Simulation summary

GGA-PBEsol gives Ge8Se7Te in C2/m a formation enthalpy of -0.2 eV atom⁻¹.
SevenNet-l3i5 (machine-learned potential) predicts that Ru2FePb in Fm-3m has a formation enthalpy of 0.4 eV atom⁻¹.
DFT-LDA predicts that SnSiO4 in P2 (remark: doubtful: it includes the strain energy of another functional's geometry) has a formation enthalpy of -2.3 eV atom⁻¹.
PET-MAD-S 1.6 (machine-learned potential) predicts that Cd2SeTe in P3m1 has a formation enthalpy of -0.7 eV atom⁻¹.